First-principles data

Q: What does GGA-PBEsol give for ordered Mg0.5Cd0.5Se (R3m, #160)?
A: The crystallographic density D_x is 4.502 g/cm^3, the average nearest-neighbor distance is 2.588 Å, the lattice parameter along the a axis is 4.259 Å, the cell parameter along the c axis is 20.76 Å and the mean distance d_avg of the 4 nearest atoms from the Cd site is 2.631 Å.